DFT results

formula	space group	theory	result
cobalt iron nitride (Co$_{3}$FeN$_{4}$)	I$\bar{4}$2m, tetragonal	r2SCAN	cobalt 3d occupation number per atom 7.4; occupied Co 3d band center relative to the Fermi level -2.86 eV; iron 3d occupation number per atom 6.4; occupied Fe 3d band center relative to the Fermi level -3.04 eV; nitrogen 2p occupation number per atom 4.1; occupied N 2p band center relative to the Fermi level -5.83 eV
strontium nickel tantalum oxide (Sr$_{2}$NiTaO$_{6}$)	I4/m, tetragonal	r2SCAN+U	bulk/shear modulus ratio 2.02; longitudinal sound velocity 6.13 km s⁻¹; transverse sound velocity 3.35 km s⁻¹; Debye velocity 3.73 km s⁻¹; Debye temperature 485 K; minimum lattice thermal conductivity 1.4 W/m-K